First-principles data

- single gas-phase pair of neutral Y and Cs atoms, lowest potential curve found, separated-atom asymptote set to zero: scalar-relativistic CCSD(T) (remark: not checked against measurements) interatomic potential at 3 Å 0.238 eV, interatomic potential at 3.25 Å 0.018 eV